Q: What does PBE0@PBE give for a neutral vacant O site (Va$_{\mathrm{O}}$) (site 1 of 2) in ordered Hf$_{0.5}$Zr$_{0.5}$SiO$_{4}$ [I$\bar{4}$m2] (supercell size: 36 atoms)?
A: The calculated widest gap in the density of states around E$_{F}$ is 4.918 eV and the calculated HOMO-LUMO gap is 4.918 eV.